Simulation summary

Within PBEsol, RbLuF4 (R-3m) is found to have a ΔH$_{f}$ of -3.7 eV atom⁻¹.